Computed values

1. (010) monoclinic AgFeY₃ surface (No. 11), 7.6 Å film: r2SCAN specific surface energy 1.03 J m-2